First-principles data

| Formula | Symmetry | Functional | Result |
|---|---|---|---|
| La3TeS2 | P-3m1 | r²SCAN+rVV10 | electrons per atom (filled shells, La 5d) 2.1; electrons per atom (filled shells, La 4f) 0.2; band centre from the Fermi level (filled shells, La 4f) -2.25 eV; electrons per atom (filled shells, Te 5s) 1.6; band centre from the Fermi level (filled shells, Te 5s) -12.06 eV; electrons per atom (filled shells, Te 5p) 4.4 |
| CeLiCsBr5 | C2/c, #15 | r²SCAN+U | electrons per atom (filled shells, Cs 5p) 6.0; band centre from the valence band top (filled shells, Cs 5p) -7.51 eV; electrons per atom (filled shells, Ce 5d) 1.6; electrons per atom (filled shells, Ce 4f) 1.2; band centre from the valence band top (filled shells, Ce 4f) -0.13 eV; electrons per atom (filled shells, Br 4p) 5.5 |
| Ru4MnHf3 | P4/mmm, #123 | DFT (r2SCAN) | electrons per atom (filled shells, Hf 5d) 2.9; band centre from the Fermi level (filled shells, Hf 5d) -2.75 eV; electrons per atom (filled shells, Mn 3d) 5.5; band centre from the Fermi level (filled shells, Mn 3d) -2.74 eV; electrons per atom (filled shells, Ru 4d) 7.4; band centre from the Fermi level (filled shells, Ru 4d) -2.40 eV |
| Bi2Zn2Ba3Sb2 | C2/m, #12 | r²SCAN+rVV10 | electrons per atom (filled shells, Bi 6p) 4.6; band centre from the Fermi level (filled shells, Bi 6p) -1.83 eV; electrons per atom (filled shells, Sb 5s) 1.8; band centre from the Fermi level (filled shells, Sb 5s) -9.12 eV; electrons per atom (filled shells, Sb 5p) 4.4; band centre from the Fermi level (filled shells, Sb 5p) -2.23 eV |
| PuPdNiO6 | P-31c, #163 | r²SCAN+U | electrons per atom (filled shells, Pu 5f) 4.7; band centre from the valence band top (filled shells, Pu 5f) -2.01 eV; electrons per atom (filled shells, O 2p) 4.7; band centre from the valence band top (filled shells, O 2p) -3.18 eV |
| HfZn2Al3 | Cmmm | DFT (r2SCAN) | electrons per atom (filled shells, Hf 5d) 3.7; band centre from the Fermi level (filled shells, Hf 5d) -2.42 eV; electrons per atom (filled shells, Zn 3d) 9.9; band centre from the Fermi level (filled shells, Zn 3d) -7.92 eV; electrons per atom (filled shells, Al 3p) 2.5; band centre from the Fermi level (filled shells, Al 3p) -3.94 eV |
| Al4Ag3Ba2Ge | P-4m2, #115 | DFT (r2SCAN) | electrons per atom (filled shells, Ge 4s) 1.4; band centre from the Fermi level (filled shells, Ge 4s) -8.46 eV; electrons per atom (filled shells, Ge 4p) 3.1; band centre from the Fermi level (filled shells, Ge 4p) -3.11 eV |
| Ba2IrAgC | P4/mmm | DFT (r2SCAN) | electrons per atom (filled shells, Ba 5p) 6.0; band centre from the Fermi level (filled shells, Ba 5p) -13.77 eV; electrons per atom (filled shells, Ir 5d) 8.0; band centre from the Fermi level (filled shells, Ir 5d) -2.43 eV; electrons per atom (filled shells, Ag 4d) 9.9; band centre from the Fermi level (filled shells, Ag 4d) -4.86 eV |
| Sn4V6Y | R-3m, #166 | DFT (r2SCAN) | electrons per atom (filled shells, Y 4d) 2.4; band centre from the Fermi level (filled shells, Y 4d) -2.45 eV; electrons per atom (filled shells, V 3d) 4.0; band centre from the Fermi level (filled shells, V 3d) -1.49 eV; electrons per atom (filled shells, Sn 5s) 1.4; band centre from the Fermi level (filled shells, Sn 5s) -8.04 eV |
| Pd6AuAs | C2/m | DFT (r2SCAN) | electrons per atom (filled shells, As 4p) 3.2; band centre from the Fermi level (filled shells, As 4p) -5.12 eV |
| Ga12RhY4 | Im-3m, #229 | DFT (r2SCAN) | electrons per atom (filled shells, Ga 4p) 2.0; band centre from the Fermi level (filled shells, Ga 4p) -3.27 eV |
| Ga2Rh2MgSc | P-3m1, #164 | DFT (r2SCAN) | electrons per atom (filled shells, Sc 3d) 1.9; band centre from the Fermi level (filled shells, Sc 3d) -2.16 eV; electrons per atom (filled shells, Rh 4d) 8.5; band centre from the Fermi level (filled shells, Rh 4d) -2.68 eV; electrons per atom (filled shells, Ga 4s) 1.3; band centre from the Fermi level (filled shells, Ga 4s) -7.13 eV |
| Pu3PbRb3S8 | R-3m, #166 | r²SCAN+rVV10 | electrons per atom (filled shells, Rb 4p) 6.0; band centre from the Fermi level (filled shells, Rb 4p) -11.27 eV; electrons per atom (filled shells, Pb 6s) 1.9; band centre from the Fermi level (filled shells, Pb 6s) -6.49 eV; electrons per atom (filled shells, Pb 6p) 1.5; electrons per atom (filled shells, Pu 6d) 2.2 |
| VF4 (vanadium tetrafluoride) | P2_1/c, #14 | r²SCAN+U+rVV10 | electrons per atom (filled shells, V 3d) 2.7; band centre from the valence band top (filled shells, V 3d) -3.63 eV; electrons per atom (filled shells, F 2p) 5.5; band centre from the valence band top (filled shells, F 2p) -3.76 eV |
| Zn2GeAs3 | Cc, #9 | DFT (r2SCAN) | electrons per atom (filled shells, Zn 3d) 10; band centre from the Fermi level (filled shells, Zn 3d) -6.75 eV; electrons per atom (filled shells, Ge 4s) 1.3; band centre from the Fermi level (filled shells, Ge 4s) -9.17 eV; electrons per atom (filled shells, Ge 4p) 2.4; electrons per atom (filled shells, As 4s) 1.7 |
| Sr4N2F5 | Immm, #71 | DFT (r2SCAN) | electrons per atom (filled shells, N 2p) 4.0; band centre from the Fermi level (filled shells, N 2p) -4.39 eV; electrons per atom (filled shells, F 2p) 5.8; band centre from the Fermi level (filled shells, F 2p) -6.73 eV |
| Eu8C4N7I9 | P3m1, #156 | r²SCAN+rVV10 | electrons per atom (filled shells, Eu 5d) 1.0; band centre from the valence band top (filled shells, Eu 5d) -4.99 eV; electrons per atom (filled shells, Eu 4f) 7.0; band centre from the valence band top (filled shells, Eu 4f) -0.30 eV; electrons per atom (filled shells, C 2p) 2.0; band centre from the valence band top (filled shells, C 2p) -7.33 eV |
| MnZnKBr5 | C2/c, #15 | r²SCAN+U+rVV10 | electrons per atom (filled shells, Br 4p) 5.6; band centre from the valence band top (filled shells, Br 4p) -1.72 eV |
| Zn3Pt2PdZr3 | P-62m, #189 | DFT (r2SCAN) | electrons per atom (filled shells, Zr 4d) 3.2; band centre from the Fermi level (filled shells, Zr 4d) -2.53 eV; electrons per atom (filled shells, Pd 4d) 9.4; band centre from the Fermi level (filled shells, Pd 4d) -3.50 eV; electrons per atom (filled shells, Pt 5d) 8.9; band centre from the Fermi level (filled shells, Pt 5d) -4.15 eV |
| Ni5MnAs | P4/mmm, #123 | DFT (r2SCAN) | electrons per atom (filled shells, Mn 3d) 5.6; band centre from the Fermi level (filled shells, Mn 3d) -2.68 eV; electrons per atom (filled shells, Ni 3d) 8.9; band centre from the Fermi level (filled shells, Ni 3d) -1.95 eV; electrons per atom (filled shells, As 4s) 1.6; band centre from the Fermi level (filled shells, As 4s) -12.60 eV |
| CdHg2S3 | Cmc2_1, #36 | r²SCAN+rVV10 | electrons per atom (filled shells, Hg 5d) 10; band centre from the valence band top (filled shells, Hg 5d) -6.34 eV; electrons per atom (filled shells, Cd 4d) 10; band centre from the valence band top (filled shells, Cd 4d) -7.95 eV; electrons per atom (filled shells, S 3p) 5.1; band centre from the valence band top (filled shells, S 3p) -2.51 eV |
| SnZn2S4 | I-42m, #121 | DFT (r2SCAN) | electrons per atom (filled shells, Zn 3d) 10; band centre from the valence band top (filled shells, Zn 3d) -6.03 eV; electrons per atom (filled shells, Sn 5s) 1.2; band centre from the valence band top (filled shells, Sn 5s) -8.32 eV; electrons per atom (filled shells, Sn 5p) 2.0; electrons per atom (filled shells, S 3p) 4.9 |
| GaPt6Rh | Fmmm, #69 | DFT (r2SCAN) | electrons per atom (filled shells, Rh 4d) 8.2; band centre from the Fermi level (filled shells, Rh 4d) -2.69 eV; electrons per atom (filled shells, Pt 5d) 8.9; band centre from the Fermi level (filled shells, Pt 5d) -3.48 eV; electrons per atom (filled shells, Ga 4s) 1.2; band centre from the Fermi level (filled shells, Ga 4s) -7.72 eV |
| Bi4ZnPd15 | P4/mmm, #123 | DFT (r2SCAN) | electrons per atom (filled shells, Bi 6p) 2.9; band centre from the Fermi level (filled shells, Bi 6p) -4.78 eV |